According to r2SCAN, W3TaS2Se4Te2 (space group P3m1) (remark: doubtful: it includes the strain energy of another functional's geometry) has a formation energy from the elements of -0.60 eV per atom.

At the AM05 level, CsMg<sub>4</sub>PAs<sub>2</sub> (space group P4/mmm) shows a formation energy from the elements of -0.66 eV per atom.

At the rev-vdW-DF2 level, HfTaSnS<sub>6</sub> (space group Cm) shows a formation energy from the elements of -1.10 eV per atom.

According to HSE06, K<sub>3</sub>Na<sub>2</sub>AuO<sub>2</sub>Te (space group P-4m2) has a formation energy from the elements of -1.04 eV per atom.